DFT results

formula & system & method & remark & Hf 4f CLS vs. the average BE in the defect-free m-HfO₂ interior [eV] \\
\hline
monoclinic HfO2(001) on amorphous SiO2 & Hf atom (bonded to 6 O at 2.02 to 2.24 Å; 2.1 Å from the defect's centre; 4.0 Å into the monoclinic HfO2 from the interface) at an O vacancy (charge -1; spin moment 1 μB; 2.5 Å into the monoclinic HfO2 from the interface) in a stack & r2SCAN ΔSCF on HSE06 geometries & atoms' shifts narrowly missed their lab check; one small model of the interface; the mean of any spin-split line; includes a move of the unpaired electrons, which photoemission may not show; the frozen core made Hf's shifts 21% too large in test molecules & -1.61 \\